Simulation summary

boron subphosphide [R-3m, rhombohedral], +2.4% biaxial strain parallel to (0001), zero out-of-plane strain | DFT-r2SCAN | harmonic mean of the directional hole effective masses: 0.549 m₀ | strain energy Es: 15.93 meV/atom | avg. in-plane stress (+ = tension): 12.61 GPa
alpha-lithia, pressure: 2.5 GPa | DFT (LDA) | harmonic mean of the directional hole effective masses: 1.335 m₀
Li2CN2 [I4/mmm], +2% uniaxial strain along [001], other dimensions held | DFT-r2SCAN | harmonic mean of the directional hole effective masses: 1.166 m₀ | strain energy Es: 1.874 meV/atom | uniaxial stress σ (positive in tension): 2.748 GPa
zinc-blende CdTe [F-43m], +1% biaxial strain in the (001) plane | WC | harmonic mean of the directional hole effective masses: 0.125 m₀ [experiment: unstrained CdTe (zincblende, F-43m): hole mass = 0.66 m_e (77 K)]
zinc-blende ZnS [F-43m, cubic], +3% biaxial strain parallel to (001), zero out-of-plane strain | TPSS | harmonic mean of the directional hole effective masses: 0.404 m₀ | strain energy Es: 6.911 meV/atom | avg. in-plane stress (+ = tension): 4.234 GPa [experiment: unstrained ZnS (zincblende, F-43m): hole mass = 0.59 m_e (300 K)]
C2 Si1 Ti1 [R3m, rhombohedral] | rev-vdW-DF2 | harmonic mean of the directional hole effective masses: 1.410 m₀
T2-MgAl2C2 [P-3m1], at 8 GPa | DFT-PBE | harmonic mean of the directional hole effective masses: 0.613 m₀
ordered Ga0.25Al0.75N [I-42m, tetragonal], -3% biaxial strain parallel to (100) | DFT-PBE (remark: doubtful) | harmonic mean of the directional hole effective masses: 0.631 m₀
titanium orthosilicate [I-4m2, tetragonal] | DFT-PBEsol (remark: doubtful) | harmonic mean of the directional hole effective masses: 1.637 m₀
diamond (carbon) | revPBE | harmonic mean of the directional hole effective masses: 0.343 m₀ [experiment: hole mass = 0.75 m_e (diamond, 300 K, density-of-states)]
N2 Na1 Nb1 [R-3m, rhombohedral] | SCAN | harmonic mean of the directional hole effective masses: 0.352 m₀
alpha-rhombohedral elemental boron, -1.6% biaxial strain parallel to (10-10) | DFT (LDA) | harmonic mean of the directional hole effective masses: 0.284 m₀ [experiment: unstrained B (β-rhombohedral, R-3m): hole mass = 1.8 m_e]